According to rev-vdW-DF2, C2 adsorbed on Al/Sc-terminated Al3Sc(111) precovered with 13.8 Al per nm² (1.16 nm² cell) (remark: this method missed its lab check on clean surfaces) has a ΔE_f [CH4(g)/H2(g) reference] of 3.61 eV. At the PBE0-D3(BJ)/SMD//B3LYP-D4 level, the aqueous oxidation of the Ge-Ge bond of Ge(SiH3)2(OH)-GeH3 (a cluster model of SiGe) by HO2⁻ (single-step oxidation in 1 M etchant, 3 extra water molecules treated explicitly) (remark: this method missed its lab check; the change with temperature is unreliable; ωB97M-V's barriers for Ge and SiGe are far above those from measured etch rates) shows a log₁₀(k_TST/s⁻¹) per bond (80 °C, [etchant] = 1 M) of 1.3. According to HSE06-D3(BJ)//r2SCAN+rVV10, HfCl4 adsorbed on a full inhibitor layer of butyltrihydroxysilane (bound by Si(nBu)(OH)3 + H* → SiC4H11O2* + H2O; 2.8 per nm²) on amorphous SiO2 surface bearing 4.1 OH groups per nm² (simulation cell cross-section 1.45 nm²) (remark: not checked against measurements; one patch of a glass that a learned potential made; the slab has a lower form) has an energy of molecular adsorption, with negative values meaning bound of -1.61 eV. At the rev-vdW-DF2 level, Al(CH3)2* + TiCl4* -> Al(CH3)2Cl* + TiCl3* on Al-terminated Al3Ti (110) (remark: further bonds break past the saddle) shows a d(Ti–Cl) at the transition state for the bond being cleaved of 3.51 Å, an Al-Cl bond length in the transition state (forming bond) of 2.60 Å, a magnitude of the TS imaginary frequency with the slab atoms held fixed of 66 cm⁻¹, a total net Bader charge of the adsorbed species in the TS geometry of -1.75 e and a ΔE_ZPE‡ for the forward reaction of -0.01 eV. At the LC-ωPBE-D3(BJ)/SMD//B3LYP-D4 with no outer waters level, the reaction [Cu(NH3)5]²⁺ + NH3 ⇌ [Cu(NH3)6]²⁺ in aqueous solution (remark: the same calculation in ωB97M-V/SMD missed its lab check; the method's mean absolute error on like measurements is 8.8 log units) shows a common logarithm of the equilibrium binding constant at 25 °C of -2.7. According to RPBE on rescaled r2SCAN geometries, interstitial P in TiSi2 (Fddd) (P takes a site of Si and pushes that atom out, under 1 bar of P2, if no compound forms) (remark: not checked against measurements; a lower, broken-up form of the interstitial isn't counted) has a log₁₀ solubility of P (P/host atomic ratio) at 100 °C of -26.3, a log₁₀ solubility of P (P/host atomic ratio) at 400 °C of -16.4 and a log₁₀ solubility of P (P/host atomic ratio) at 800 °C of -11.7. At the r2SCAN+rVV10 level, an α-PbO2-type (TiO2)_8 cell with 1 Ti → Ge (C2 crystal, free of mechanical stress) (remark: not checked against measurements; the α-PbO2-type cell's phonons weren't tested) shows a smallest unit-cell parameter of 4.514 Å, a median of the lattice constants a, b and c of 4.871 Å, a length of the longest cell axis of 5.468 Å, a V/f.u. of 30.06 Å³ and a largest deviation of an atom from its ideal position of 0.08 Å. At the HSE06 level, arsenic incorporated on the nitrogen sublattice complexed with a missing nitrogen atom (As_N–v_N) in wurtzite gallium mononitride (charge 0, spin 1/2, about Cs symmetry, nucleus: Ga with 4 N at 1.94 to 1.95 Å, 3.2 Å from the atom with the most spin, mean of 2 alike) (remark: the isotropic part lacks core polarization) shows a gallium-69 contact hyperfine constant of 42.7 MHz and a dipolar hyperfine coupling T(⁶⁹Ga) (A∥ = A_iso + 2T) of 2.21 MHz. At the PBEsol ΔSCF on r2SCAN+rVV10 geometries level, a surface Si atom (bonded to 3 Si, and to I of the adsorbate; 0.3 Å below the adsorbate-free surface's top heavy atom; one of 4 alike) beside reacted SiI4 (split into I2Si (on Si) and 2 × I (on Si)) on bare Si(100), with buckled dimers (p(2×2)) (coverage 0.85 per nm²) (remark: its lab check passed, but had no case like this; other products may be lower) shows a binding energy E_b of the silicon 2p3/2 level with respect to the vacuum level of the surface without adsorbates (calibrated to one measured line) of 104.93 eV and a Si 2p3/2 relative binding energy (substrate line set to zero) of 0.59 eV. At the r2SCAN+rVV10 level, PH3 adsorbed on bare Cu(111) (coverage 1.14 per nm², intact) (remark: this method missed its lab check) shows a ΔE_ads (negative means binding) of -0.97 eV. At the r2SCAN level, an In atom (bonded to 5 O; to 6 O without the defect; 2.44 Å from the defect) at an O vacancy holding two H (charge +2; as one H on metal and a hydroxyl; the missing O was bonded to 3 In and 1 Ga; nearest metals Ga at 1.9 Å, In at 2.3 Å, In at 2.4 Å, In at 2.6 Å and In at 3.5 Å) in amorphous InGaZnO4 of low density (5.53 g/cm³) (remark: such values missed their lab check, which had only other elements; a learned potential made the glass; includes a lasting rearrangement of the glass) shows a QCC C_Q for In-115 of -226 MHz and a quadrupole asymmetry parameter η of 0.39. According to PW6B95-D3(BJ)//ωB97X-D3(BJ), the reactant complex of the gas-phase reaction CH3C(O)OH + SiF(OSiH3)3 → HF + Si(OSiH3)3(OC(O)(CH3)) (singlet; second reactant: a molecular model of a fluoride; surface modeled: silica) (remark: not checked against measurements) has an enthalpy relative to the separated reactants at 298 K of -37.6 kJ mol⁻¹. At the ωB97M-V/C-PCM//B3LYP-D4 level, the aqueous Sn(OH)3-OSn(OH)3 + HF reaction (Sn–O cleavage, SnO2 cluster model) (3 additional explicit water molecules, 1 M etchant, pathway in which the metal first binds the incoming group) (remark: this method missed its lab check; the change with temperature is unreliable; the metal has fewer neighbors than in many solids, so may react far more easily than its film; the metal may hold too few waters; ωB97M-V's barriers on metals are below measured ones; forms with a further bridge, which can be much lower, were left out) shows a log₁₀(k_TST/s⁻¹) per bond (80 °C, [etchant] = 1 M) of 6.2. At the rev-vdW-DF2//r2SCAN+rVV10 level, HCl adsorbed on the hydroxylated (0001) surface of α-Al2O3 carrying 5.1 terminal and 5.1 bridging OH per nm² (molecular adsorbate, areal density 0.73 nm⁻²) (remark: not checked against measurements; at best metastable, as a reacted form is lower in r2SCAN+rVV10) shows a ΔE_ads (negative means binding) of -0.18 eV. At the HSE06 + a hydrogenic model with r2SCAN's band mass level, chlorine incorporated on the sulfur sublattice (Cl_S) in wurtzite cadmium monosulfide (No. 186) (remark: this method missed its lab check) shows a (0/+) thermodynamic transition level above the valence band edge of 2.20 eV and a donor ionization energy (0/+) of 0.03 eV. When CdS (P63mc) is measured, the defect level below the conduction band is 32.7 meV, or 0.0327 eV (for Cl, donor, S site). At the CCSD(T)//ωB97X-D3(BJ) level, the gas-phase dissociative ionization e⁻ + Sb(iPr)Cl2 → SbCl2⁺ + iPr + 2 e⁻ (remark: not checked against measurements) shows a thermodynamic threshold energy at 0 K of 10.61 eV. According to r2SCAN+rVV10, wurtzite GaN with Sc on 33.3% of the cation sites ((0001) film at -1% biaxial strain, one quasi-random Ga32Sc16N48 cell, single domain) has a piezoelectric tensor component e33 at fixed internal coordinates of -0.94 C m⁻², an internal-strain term of e33 of 2.35 C m⁻² and a C33 at fixed internal atomic coordinates of 371 GPa. According to r2SCAN+rVV10, the P21/c monoclinic phase of Hf0.5Zr0.5O2 with Al dopants at 6.25% of cation sites and charge-neutralizing O vacancies at 1.56% of sites (Hf15Zr15Al2O63 SQS supercell, one configuration, matched to the polar phase's (001) plane at +2% biaxial strain, own lowest-energy orientation) (remark: not checked against measurements) has a computed energy band gap (counting any defect levels) of 4.3 eV. According to detailed balance with unit sticking on optB88-vdW//rev-vdW-DF2, Al(CH3CH(CH2)CH3)2(EtCp) adsorbed on Al/Ni-terminated NiAl(110) (remark: the same calculation in rev-vdW-DF2 missed its lab check on binding energies; some starts fell apart, so it may be short-lived) has a log10 of the thermal desorption rate constant k_des in s⁻¹ at 200 °C of 4.4, a log10 of the thermal desorption rate constant k_des in s⁻¹ at 300 °C of 6.9 and a log10 of the thermal desorption rate constant k_des in s⁻¹ at 400 °C of 8.7. According to r2SCAN, silicon incorporated on the zirconium sublattice complexed with interstitial fluorine (Si_Zr–F_i) in baddeleyite (zirconium(IV) oxide) (energetically preferred configuration in each charge state) (remark: not checked against measurements) has a lowest principal value of the elastic dipole tensor for q = -1, E_F = E_VBM (positive = expansive) of 13.3 eV, an intermediate principal double-force moment of the defect (elastic dipole, positive = expansive), charge -1, Fermi level at the top of the valence band of 19.9 eV and a maximum eigenvalue of the elastic dipole tensor P_ij for q = -1 and E_F = E_VBM (positive = expansive) of 20.2 eV. According to r2SCAN+rVV10//rev-vdW-DF2, the reaction SiH3* → SiH2* + H* on Si-terminated ZrSi2(021) (axes c < a < b) (remark: the same calculation in rev-vdW-DF2 missed its lab check) has a barrier height from the adsorbed reactant to the transition state of 0.50 eV. According to ωB97M-V//ωB97X-D3(BJ), the gas-phase ligand exchange MoO2(acac)2 + Si2H6 → MoH(O)2(acac) + CH3C(O)CHC(CH3)OSiH2SiH3 (acac: acetylacetonate) (remark: not checked against measurements) has an enthalpy of reaction at 298 K of 75.2 kJ mol⁻¹, a reaction free energy ΔG at 100 °C and 1 bar of 59.5 kJ mol⁻¹, a reaction free energy ΔG at 200 °C and 1 bar of 55.5 kJ mol⁻¹, a reaction free energy ΔG at 300 °C and 1 bar of 51.6 kJ mol⁻¹ and a reaction free energy ΔG at 400 °C and 1 bar of 47.7 kJ mol⁻¹. According to transition-state theory on rev-vdW-DF2//r2SCAN+rVV10, the reaction Mo(cht)(CO)3 → Mo(cht)(CO)2* + CO* (Mo(cht)(CO)3 = tricarbonyl(cycloheptatriene)molybdenum) at a full inhibitor layer of 3-hexyne (bound by hexyne → C6H9* + ½ H2; 3.3 per nm²), less one molecule per cell, on bare Mo(110) (1.54 nm² cell, gas at 10 Pa) (remark: not checked against measurements; a spectator ligand has slipped on or left its metal; from a constrained structure, not a true saddle; with estimated vibrations) has a base-10 logarithm of the per-site net rate in s⁻¹ at 150 °C, assuming no competing reactions of 4.2, a base-10 logarithm of the per-site net rate in s⁻¹ at 250 °C, assuming no competing reactions of 4.1 and a base-10 logarithm of the per-site net rate in s⁻¹ at 350 °C, assuming no competing reactions of 3.9. At the HSE06 ΔSCF on r2SCAN geometries level, an In atom (with a share of the trapped electrons; neighbours O at 2.05, 2.10, 2.17 and 2.28 Å; nearest metal In at 2.76 Å; 2.39 Å from the defect) at an O vacancy holding one H (charge -1; as H on metal; the missing O was bonded to 1 In and 2 Zn; nearest metals Zn at 1.9 Å, Zn at 2.2 Å, In at 2.4 Å, In at 2.8 Å and Zn at 3.1 Å) in amorphous phase of In-Ga-Zn-O with 2:1:3 cation stoichiometry (remark: not checked against measurements; a learned potential made the glass; it may ionize in a larger cell; metals trap two of the electrons, and in HSE06 such forms are almost never as stable as charge +1; without the cell's charged background, about 0.2 eV higher per unit of positive charge) shows an In 3d XPS binding energy shift vs. the mean over In atoms in the defect-free film of -0.34 eV. According to RPBE//rev-vdW-DF2, CH3C(C)CHC(CH3)CO adsorbed on Ru(0001) (remark: the same calculation in rev-vdW-DF2 missed its lab check) has a formation energy (gas-phase references: CH4, H2O, H2) of 7.83 eV. According to r2SCAN, a Zn atom (bonded to 4 O; 3.15 Å from the defect) at interstitial H (charge -1; as a hydroxyl; nearest metals Zn at 2.4 Å, Zn at 2.4 Å, Zn at 2.6 Å, In at 2.6 Å and In at 2.7 Å) in amorphous In-Ga-Zn oxide (In:Ga:Zn = 3:1:2) (remark: such values missed their lab check; a learned potential made the glass; it may ionize in a larger cell; metals trap two of the electrons, and in HSE06 such forms are almost never as stable as charge +1) has a ⁶⁷Zn quadrupolar coupling constant C_Q of 8.6 MHz and a quadrupole asymmetry parameter η of 0.46. At the r2SCAN+rVV10 with HSE06 band edges level, Ga on W's site in 2H-WS2 (P63/mmc) (in the growth that favours it most, with chemical potentials relative to the elements of -2.04 eV for Ga and -2.74 eV for W) (remark: not checked against measurements) shows an energy of formation for net charge +1 with the electron chemical potential at the VBM of 4.23 eV, an energy of formation for net charge -2 with the electron chemical potential at the VBM of 5.40 eV and an energy of formation for net charge -3 with the electron chemical potential at the VBM of 7.00 eV. At the LC-ωPBE level, Si_3≡Si• near SiO2 on Si0.75Ge0.25(001) strained to the Si lattice (0.8 Å into the Si0.75Ge0.25 from interface 2, total charge 0, reaction: Si• + HCl → Si-Cl + H) (remark: one path at one site in one model; the released atom ends up bonded, not free; not checked against measurements) shows an initial-state energy on the reaction path, measured from the bare neutral dangling bond and isolated HCl of 1.39 eV, a transition-state energy relative to the isolated neutral dangling bond and gas-phase HCl of 2.10 eV, a relative energy of the final state (zero: separated neutral dangling bond and HCl gas molecule) of 0.51 eV and a reaction energy from isolated reactants to isolated products of 1.13 eV. At the transition-state theory on optB88-vdW//r2SCAN+rVV10 level, the reaction O-[C3H9Si]* + MoCl5 → O-MoCl4* + [C3H9Si]Cl at a full inhibitor layer of (dimethylamino)trimethylsilane (bound by SiMe3(NMe2) + H* → SiC3H9* + C2H7N; 2.7 per nm²) on W native oxide, modeled as a-WO3 with 4.1 OH/nm² (1.46 nm² surface unit cell, gas-phase pressure of 10 Pa) (remark: not checked against measurements; a surface atom is drawn up, over an unknown barrier; an unconfirmed saddle; one patch of a glass that a learned potential made; with estimated vibrations) shows a common logarithm of the forward reaction rate coefficient (per second, from the adsorbed state) at 400 °C of -5.5. At the HISS level, B on Si's site with added H near the interface of HfO2/SiO2 on Si0.75Ge0.25(001) strained to Si (depth 3.1 Å in Si0.75Ge0.25 from interface 1, upper Si0.75Ge0.25(001)/SiO2 interface) (remark: one site in one model; shallow levels aren't counted) shows an equilibrium defect charge state across the full band gap of Si0.75Ge0.25 of 0.00 e. At the LAK on r2SCAN geometries level, an In atom (bonded to 6 O at 2.12 to 2.36 Å) in amorphous phase of In-Ga-Zn-O with 10:1:1 cation stoichiometry (defect-free quenched configuration #4) (remark: such values missed their lab check, which had only other elements; a learned potential made the glass; the sign means little, as η is near 1) shows a QCC C_Q for In-115 of -159 MHz. At the r2SCAN+rVV10 level, a Pca2_1 Hf0.5Zr0.5O2 (111) slab in vacuum (5 cation layers) (polar axis c, Hf and Zr in alternate planes, at +1.5% biaxial strain, with 1 × (OH⁻ added on the positive face and H⁺ added on the negative face) per 47 Å² cell) (remark: not checked against measurements; sensitive to the arrangement of H; the k-mesh can miss a band edge) shows an ionisation energy E_I on the P+ side of 6.55 eV, an ionization energy of the negative polar surface of 5.86 eV, an E_ea (positively polarised face) of 2.51 eV, a depth of the conduction band minimum below the vacuum level of the negative polar face of 1.82 eV and a computed energy band gap (counting any surface states) of 4.0 eV.